Sr₃V₂O₈(0001) (R3̄m)/In₂Ge₂O₇(110) (C2/m) heterointerface
functional: r2SCAN+rVV10 with HSE06 band edges
valence offset (film less substrate): 0.254 eV
conduction offset (film less substrate): 1.61 eV